Simulation summary

Within PBE+D4, Ga$_{3}$N$_{2}$P (space group Amm2, orthorhombic) is found to have a volume of 14.3 Å³/atom.
Ti$_{2}$Zr$_{3}$N$_{5}$ (space group I4/mmm, tetragonal) was studied in GGA-PBE, where its formation energy equals -1.90 eV/atom.
Co$_{2}$PtMn$_{3}$Sb$_{3}$ (space group P3m1, trigonal) was studied in PET-OMat-S (machine-learned potential), where its bulk modulus equals 114 GPa.
FeCuC$_{2}$O$_{6}$ (space group R$\bar{3}$, rhombohedral) (-1.5% isotropic strain within the (0001) plane) was studied in PBE+D2, where its magnetic moment equals 0.50 μB/atom.